DFT results

compound	symmetry	method	ΔHf [eV atom⁻¹]
tetragonal CsNbTeO6	P4122, #91	DFT-HSE06	-1.93